DFT results

At the HSE06 level, Ag2 Pb1 S2 Se2 Si1 (Fmm2) shows a lowest zone-centre optic mode frequency (negative when imaginary) of 27.13 cm-1.

According to PBEsol, Mg$_2$GeZn$_2$O$_5$ (R3m) has a lowest zone-centre optic mode frequency (negative when imaginary) of -61.46 cm-1.

According to r²SCAN, perovskite SrFeO$_3$ (uniaxial [001] strain of +1.5%) has a lowest zone-centre optic mode frequency (negative when imaginary) of 164.6 cm-1.

At the PBEsol level, BaSnV$_2$O$_8$ (P$\bar{3}$m1) shows a lowest zone-centre optic mode frequency (negative when imaginary) of -40.91 cm-1, a mean electronic dielectric constant ε$_∞$ of 3.625, an orientationally averaged refractive index in the long-wavelength limit of 1.904 and a double refraction (n$_e$ − n$_o$) of -0.062.

According to PBEsol, CsInI2 (C2/c) has a lowest zone-centre optic mode frequency (negative when imaginary) of 17.73 cm-1, a mean electronic dielectric constant ε$_∞$ of 4.269 and an orientationally averaged refractive index in the long-wavelength limit of 2.066.

According to HSE06, Sc$_2$IrCu (Fm$\bar{3}$m) (biaxially strained by +2.4% in the (110) plane) has a lowest zone-centre optic mode frequency (negative when imaginary) of 88.49 cm-1.

According to SOGGA, CaPd$_2$Ag$_4$ (I4/mmm) has a lowest zone-centre optic mode frequency (negative when imaginary) of 67.94 cm-1.

At the rev-vdW-DF2 level, SnSTe (C2/m) (-0.8% biaxial strain in the (100) plane) shows a lowest zone-centre optic mode frequency (negative when imaginary) of 51.59 cm-1.

At the HSE06 level, K$_2$CdSiS$_4$ (I$\bar{4}$2m) shows a lowest zone-centre optic mode frequency (negative when imaginary) of 67.91 cm-1.

At the HSE06 level, La$_6$LuScO$_2$ (Fm$\bar{3}$m) (biaxially strained by -0.5% in the (001) plane) shows a lowest zone-centre optic mode frequency (negative when imaginary) of 46.13 cm-1.

At the PBEsol level, ZnIn$_2$TiO$_6$ (R3) (uniaxial [0001] strain of -1.5%) shows a lowest zone-centre optic mode frequency (negative when imaginary) of 106.1 cm-1, a mean electronic dielectric constant ε$_∞$ of 5.489, an orientationally averaged refractive index in the long-wavelength limit of 2.343 and a double refraction (n$_e$ − n$_o$) of -0.146.

According to LDA, HgF (I4/mmm) (under an applied pressure of 2 GPa) (remark: doubtful: it relaxed to a cell whose proportions differ from the given one's by over 8%) has a lowest zone-centre optic mode frequency (negative when imaginary) of 37.05 cm-1.